Simulation summary

Q: What does HSE06 on r²SCAN geometries give for an O atom (bonded to 2 Ga and 1 Zn at 1.83 to 1.99 Å) in low-density amorphous InGaZnO4 (5.53 g/cm³) (quenched structure 6, no defects) (remark: such values missed their lab check; a learned potential made the glass)?
A: The ¹⁷O quadrupole coupling constant (C_Q) is 4.88 MHz.

Task: estimate the HSE06 result for Fe hopping between interstitial positions in o-HfO2 (#29) (path: the lowest for long-range travel along one line, charge +3) (remark: a change of spin could lower the barrier; a rival form or path lies close; the supercell may bias an open shell's anisotropy; not checked against measurements).
Answer: ∂Em/∂ε_biax in the (001) plane, tensile strain positive 82 meV/% and change in migration barrier per unit tensile strain, uniaxial stress along [100] 74 meV/%

Q: What does r²SCAN ΔSCF on r²SCAN+rVV10 geometries give for a C atom (in C6H18N3Sn; bonded to 3 H and N; C-N 1.47 Å; one of 5 alike) of reacted Sn(NMe2)4 (split into C6H18N3Sn (on Ru) and C2H6N (on Ru)) on O-precovered Ru(0001) (0.25 ML, hcp sites, 2×2) (at a coverage of 0.99/nm²) (remark: not checked against measurements; other products may be lower)?
A: The Fermi-referenced carbon 1s binding energy plus the adsorbate-free surface's work function, minus the 1s binding energy of carbon bonded to 3 H and N in gaseous Sn(NMe2)4 is -0.86 eV, the initial-state contribution to the C 1s core-level shift relative to C bonded to 3 H and N in gas-phase Sn(NMe2)4, after adding the work function of the adsorbate-free surface is 1.23 eV and the final-state (screening) part of the C 1s shift (relative to C bonded to 3 H and N in gaseous Sn(NMe2)4, after adding the adsorbate-free surface's work function) is -2.09 eV.

Q: What does HSE06 give for substitutional vanadium on the Si site in quartz (SiO2) (#154) (total magnetic moment 1 μB for q = 0 and 2 μB for q = -1)?
A: The mass-weighted lattice relaxation ΔQ between the 0 and -1 charge states is 1.98 amu^½ Å and the largest single-atom relaxation between charge states 0 and -1 is 0.14 angstrom.